Computed values

We ran N12 on HfZrTa4Mo2C6 (Pm) (remark: doubtful: it includes the strain energy of another functional's geometry) and found that its ΔE_mix vs. R3m HfTa₂MoC₃ and R3m ZrTa₂MoC₃ is 0.801 meV atom⁻¹.